Calculated properties

AgInI₄ in P2/c, (111) surface by r2SCAN+rVV10 -> surface energy γ 0.23 J m-2
ordered Hf₀.₅Ti₀.₅O₂ in P2₁2₁2, (102) surface by r²SCAN -> surface energy γ 1.21 J m-2
Ca₂ZrF₈ in I4̄2m, (112) surface by r²SCAN -> surface energy γ 0.57 J m-2
ε-Ag₃Sn, (010) surface by r²SCAN -> surface energy γ 0.80 J m-2
In₂AlSb₃ in I4̄m2, (100) surface by r2SCAN+rVV10 -> surface energy γ 0.61 J m-2
Fe13Co2 in C2/m, (31-1) surface by r²SCAN -> surface energy γ 2.63 J m-2
SiClF3 in P21, (20-1) surface by r2SCAN+rVV10 -> surface energy γ 0.10 J m-2
Er₃Co₂Ga₄ in P6̄, (101̄0) surface by r²SCAN -> surface energy γ 1.45 J m-2
SrNi₄O₈ in R3̄m, (011̄2) surface by r²SCAN -> surface energy γ 0.84 J m-2
Fe₂CoAl₂B₂ in Cmmm, (111) surface by r²SCAN -> surface energy γ 2.09 J m-2
aluminum hydroxide (Al(OH)₃) in P2₁2₁2₁, (010) surface by r2SCAN+rVV10 -> surface energy γ 1.15 J m-2
Zn2Sn2AsP3 in C2, (310) surface by r²SCAN (remark: may be polar) -> surface energy γ 0.88 J m-2
La₁₂Ni₆Zn in Im3̄, (111) surface, nonmagnetic calculation by r²SCAN -> surface energy γ 0.85 J m-2
KNaSe₃ in Cmc2₁, (010) surface by r²SCAN -> surface energy γ 0.23 J m-2
A15 Mo₃Ge in Pm3̄n, (211) surface by r²SCAN -> surface energy γ 2.55 J m-2
D03 triiron aluminide, (210) surface by r²SCAN -> surface energy γ 2.20 J m-2